First-principles data

Crystal & Space group & System & Functional & Remark & Ionization energy [eV] & experiment \\
\hline
B3N2P(100) & Imm2 & thickness t = 8.3 Å & LDA & - & 6.2 & - \\
Sn2PbS3 & P-3m1 & (10-10) surface, 10.8 Å film & PBE & - & 4.7 & - \\
Hf2TiS6 & C2/m & sheet, 2 layers & r2SCAN+D3(BJ) & - & 6.5 & - \\
tetragonal silicon disulfide(110) & I-42d & thickness t = 6.0 Å & PBE+D3(BJ) & - & 6.7 & - \\
barium chloride (BaCl2) & - & (110) surface slab, with a thickness of about 10 Å & PBEsol+D3(BJ) & - & 6.2 & - \\
anatase hafnium oxide(110) & I41/amd & thickness t = 5.7 Å & PBE & - & 6.7 & - \\
orthorhombic BaF2 & Pnma & (010) surface, 4.1 Å film & PBE & - & 7.5 & - \\
α-MgH2 & P42/mnm & (100) surface, 15.6 Å film & PBEsol & - & 6.0 & - \\
SbGaSe2Te & C2/m & atomically thin sheet, 2 monolayers & LDA & - & 5.2 & - \\
Ag2HgSiTe4(100) & I-42m & thickness t = 9.3 Å & LDA & - & 5.3 & - \\
Zn2SeTe(100) & Pmn21 & thickness t = 6.2 Å & PBEsol & - & 5.7 & - \\
monoclinic sodium hydroxide(010) & P21/m & thickness t = 11.8 Å & PBE+D3 & - & 4.0 & - \\
stishovite (silica) & P42/mnm & (110)-oriented surface, thickness t = 5.9 Å & WC & - & 8.1 & SiO2 (amorphous): ionisation energy = 9.4 eV \\
Sn3SSe5 & Cm & atomically thin sheet, 4 monolayers & r2SCAN+rVV10 & doubtful & 6.2 & - \\
Ga3AsSb2(11-20) & P3m1 & thickness t = 8.5 Å & PBE & - & 4.5 & - \\
wurtzite AlAs & P63mc & (10-10) surface, 17.4 Å film & LDA & - & 5.4 & AlAs (F-43m): ionisation energy = 6 eV \\